Calculated properties

r²SCAN run on Y₆Pt₂Sn (Immm) finished: interband ε_2 at 3 eV = 10, interband ε_2 at 5 eV = 7.6
r²SCAN run on AcCmN₂ (R3̄m) finished: interband ε_2 at 0.5 eV = 11, interband ε_2 at 0.75 eV = 7.8, interband ε_2 at 1 eV = 6.6, interband ε_2 at 1.25 eV = 6.3, interband ε_2 at 1.5 eV = 5.7, interband ε_2 at 2 eV = 4.8
r²SCAN run on W2RuB2 (Pnnm) finished: interband ε_2 at 3 eV = 20, interband ε_2 at 5 eV = 14
r²SCAN run on Ca₈Mg₂Ag (C2/m) finished: interband ε_2 at 0.5 eV = 77, interband ε_2 at 0.75 eV = 34, interband ε_2 at 1 eV = 20, interband ε_2 at 1.25 eV = 13, interband ε_2 at 1.5 eV = 7.7, interband ε_2 at 2 eV = 4.8
r²SCAN run on YRh₅In₄ (P4/mmm) finished: interband ε_2 at 3 eV = 9.6, interband ε_2 at 5 eV = 11
r²SCAN run on La₄RhIn₃ (P4/mmm) finished: interband ε_2 at 0.5 eV = 64, interband ε_2 at 0.75 eV = 50, interband ε_2 at 1 eV = 34, interband ε_2 at 1.25 eV = 25, interband ε_2 at 1.5 eV = 23, interband ε_2 at 2 eV = 22
r²SCAN run on ZnAuO₂ (R3̄m) finished: interband ε_2 at 3 eV = 1.7, interband ε_2 at 5 eV = 7.0
r²SCAN run on Y2Mg3Au2 (C2/m) finished: interband ε_2 at 3 eV = 6.9, interband ε_2 at 5 eV = 5.6
r2SCAN+rVV10 run on Sr₄Pt (Cmce) finished: interband ε_2 at 3 eV = 2.2, interband ε_2 at 5 eV = 2.1
r²SCAN run on La₂RuCuZn (P2₁/m) finished: interband ε_2 at 3 eV = 14, interband ε_2 at 5 eV = 7.5
r²SCAN run on Pd8InGe2 (Immm) finished: interband ε_2 at 3 eV = 9.3, interband ε_2 at 5 eV = 6.0
r²SCAN run on Yb₃Ge₈ (P1̄) finished: interband ε_2 at 3 eV = 23, interband ε_2 at 5 eV = 9.1
r²SCAN run on CrRh₅Pd₂ (I4/mmm) finished: interband ε_2 at 3 eV = 17, interband ε_2 at 5 eV = 4.4
r²SCAN run on Co₂NiGa₈ (Cmmm) finished: interband ε_2 at 3 eV = 18, interband ε_2 at 5 eV = 8.9
r²SCAN run on FeNi₂ (Immm) finished: interband ε_2 at 0.5 eV = 28, interband ε_2 at 0.75 eV = 18, interband ε_2 at 1 eV = 20, interband ε_2 at 1.25 eV = 28, interband ε_2 at 1.5 eV = 35, interband ε_2 at 2 eV = 29
r²SCAN run on Ba₃Pt₂Zn₄ (C2/m) finished: interband ε_2 at 0.5 eV = 54, interband ε_2 at 0.75 eV = 29, interband ε_2 at 1 eV = 23, interband ε_2 at 1.25 eV = 22, interband ε_2 at 1.5 eV = 16, interband ε_2 at 2 eV = 11